First-principles data

Task: estimate the HSE result for AlLaNY₂ (P4/mmm) (remark: doubtful: it includes the strain energy of another functional's geometry).
Answer: ΔEf -0.96 eV atom⁻¹

Task: estimate the r²SCAN+SOC result for Ge₂Si₂TiZr (F222).
Answer: ΔEf -0.45 eV atom⁻¹

Task: estimate the LDA result for Cd₃Ga₃S₂Sb₃Se (Cm) (remark: doubtful: it includes the strain energy of another functional's geometry).
Answer: ΔEf -0.37 eV atom⁻¹

Q: What does OFR2 give for AuSc₃ (Pm3̄n) (remark: doubtful: it includes the strain energy of another functional's geometry)?
A: The ΔEf is -0.34 eV atom⁻¹.

Task: estimate the WC result for Cu₂GeZr (P6₃/mmc) (remark: doubtful: it includes the strain energy of another functional's geometry).
Answer: ΔEf -0.37 eV atom⁻¹

Q: What does LDA give for Hg2Cd3S4Se (R3m)?
A: The ΔEf is -0.49 eV atom⁻¹.

Q: What does SCAN give for AlLa₃Zn₂ (P4/mmm) (remark: doubtful: it includes the strain energy of another functional's geometry)?
A: The ΔEf is -0.36 eV atom⁻¹.

Q: What does r²SCAN give for MgSSeZn (R3m)?
A: The ΔEf is -1.24 eV atom⁻¹.

Task: estimate the MS-PBEl result for CuRh₅ (P4/mmm).
Answer: ΔEf 0.04 eV atom⁻¹

Q: What does MACE-MPA-0 (machine-learned potential) give for ordered Si₁.₅Ge₀.₅C₃ (Cm) (remark: doubtful: it relaxed to a cell whose proportions differ from the given one's by over 8%)?
A: The ΔEf is 0.66 eV atom⁻¹.

Q: What does vdW-DF-cx give for C₃Ta₂TiV (R3m) (remark: doubtful: it includes the strain energy of another functional's geometry)?
A: The ΔEf is -0.70 eV atom⁻¹.

Q: What does LAK give for BGa₄Sb₅ (Imm2) (remark: doubtful: it includes the strain energy of another functional's geometry)?
A: The ΔEf is -0.07 eV atom⁻¹.

Task: estimate the r²SCAN+D3(BJ)-ATM result for CaGaGePd (R3m).
Answer: ΔEf -0.63 eV atom⁻¹

Task: estimate the GGA-PBEsol result for ordered Mg₀.₅Zn₀.₅Sc (Fm3̄m).
Answer: ΔEf -0.17 eV atom⁻¹

Q: What does HSE give for HfPt₃S₈ (P3̄m1) (remark: doubtful: it includes the strain energy of another functional's geometry)?
A: The ΔEf is -0.77 eV atom⁻¹.

Task: estimate the RPA@r²SCAN result for alpha-AlF3 (R-3c).
Answer: ΔEf -3.83 eV atom⁻¹
When it is measured, the formation enthalpy is -1504 kJ/mol, or -3.897 eV/atom (298 K).

Task: estimate the vdW-DF-cx result for Pd2Al3Sn (Pn-3m) (remark: doubtful: it includes the strain energy of another functional's geometry).
Answer: ΔEf -0.47 eV atom⁻¹

Task: estimate the r²SCAN+rVV10 result for O₆Sc₂Sr₃ (I4/mmm).
Answer: ΔEf -3.44 eV atom⁻¹

Task: estimate the r²SCAN result for Ag₄GeSe₆Si (Cm).
Answer: ΔEf -0.25 eV atom⁻¹

Task: estimate the vdW-DF2 result for As₂HfNiSr (I4̄m2).
Answer: ΔEf -0.82 eV atom⁻¹

Task: estimate the HSE result for AgAlMo₃Ti₃ (R3).
Answer: ΔEf -0.02 eV atom⁻¹

Task: estimate the BEEF-vdW result for LaPdZnGe2 (I-4m2).
Answer: ΔEf -0.68 eV atom⁻¹

Q: What does WC give for thallium indium disulfide-II (remark: doubtful: it includes the strain energy of another functional's geometry)?
A: The ΔEf is -0.55 eV atom⁻¹.

Q: What does PET-OMat-S (machine-learned potential) give for Co₈Mo (I4/mmm)?
A: The ΔEf is 0.06 eV atom⁻¹.

Task: estimate the HSE result for InNi₆Sc₃Zn₂ (Immm).
Answer: ΔEf -0.44 eV atom⁻¹

Q: What does r²SCAN give for A15 SiTa₃ (Pm3̄n)?
A: The ΔEf is -0.30 eV atom⁻¹.
In the lab, SiTa3 (P42/n) shows a formation enthalpy of -37 kcal/mol (298 K).

Task: estimate the HSE result for Co₄HfNbSi₄ (Cmmm).
Answer: ΔEf -0.51 eV atom⁻¹

Task: estimate the r²SCAN result for IrRhW₂ (P4/mmm).
Answer: ΔEf -0.22 eV atom⁻¹

Task: estimate the HSE result for NaTi2BiO6 (R3).
Answer: ΔEf -2.50 eV atom⁻¹

Q: What does r²SCAN give for Al₃GaN₂Sb₂ (P4̄m2)?
A: The ΔEf is -0.58 eV atom⁻¹.

Task: estimate the SCAN result for Ge₂Ni₃Pt₃Si (P6̄2m) (remark: doubtful: it includes the strain energy of another functional's geometry).
Answer: ΔEf -0.53 eV atom⁻¹

Task: estimate the HSE result for OV₂ (P3̄m1).
Answer: ΔEf -1.28 eV atom⁻¹
When OV2 (phase not stated) is measured, the formation enthalpy is -456 kJ/mol.